First-principles data

crystal	space group	system	theory	remark	CBM effective mass [m0]	experimental value
CdMg4Se3Te2	Cm	-	HISS	-	0.19	-
monoclinic C6I6	P21/c, #14	-1.5% biaxial strain in the (001) plane	rVV10	-	0.57	-
ilmenite-type ZnTiO3	R-3	-	BLYP	-	3.42	-
monoclinic SiO2	Cc, #9	+1.5% shear strain between [010] and [001]	r2SCAN	-	0.55	SiO2 (amorphous): electron mass = 0.5 m_e (film, tunnelling effective mass, thermally grown thin oxide, Fowler-Nordheim tunnelling)
triclinic C20H14N2	P-1, #2	at 3 GPa	vdW-DF2	-	2.52	-
rhombohedral CdLa2MnO6	R-3, #148	-	PBEsol	-	1.81	-
monoclinic Sn3Si3N8	C2, #5	-	r2SCAN	-	0.27	-
BaSrHf2O6	Fm-3m	-	r²SCAN+rVV10	-	0.48	-
rhombohedral C4Si	R3m, #160	-2.4% uniaxial strain along [0001]	PBEsol	-	0.42	-
half-Heusler TiNiGe	F-43m	+2.4% uniaxial strain along [111]	HSE06	-	0.64	-
rhombohedral LuAlB2O6	R-3, #148	-	r²SCAN+D4	-	1.37	-
tetragonal CsRb3Pd2H8	P-4, #81	at 2 GPa	PBEsol	-	1.05	-
C2H9N11O8	C2/c	at 1 GPa	r²SCAN+D3(BJ)	doubtful: two programs disagree under rVV10	5.42	-
rhombohedral NiCdF6	R-3, #148	-2% uniaxial strain along [0001]	r2SCAN	doubtful	3.98	-
orthorhombic Cs4Ca4AsPSb2	Aem2, #39	-	PBEsol	doubtful: two programs disagree under PBEsol	0.31	-
monoclinic Cs2Mg2KTlTe4	Cm, #8	+1.5% shear strain between [100] and [010]	HSE06	-	0.42	-